DFT results

r2SCAN meta-GGA run on molybdenum phosphide (space group P-6m2), C trapped at a vacancy of P, C next to 6 Mo finished: minimum C-Mo distance = 2.35 Å, off-center displacement of C from the vacancy at the nearest ideal P site = 0.00 Å